Calculated properties

compound  space group  system  functional  remark  result
tetragonal Zn₃Mg₂SeS₄  I4̄m2  F_Se center  r2SCAN with HSE06 band edges  -  emission FWHM at 300 K for hole capture in charge state 0 0.60 eV
tetragonal NbDyO₄  I4₁/a  N_O center  r2SCAN with HSE06 band edges  further charges may be stable  300 K emission peak width (FWHM) for capture of a CBM electron by the 0 charge state 0.69 eV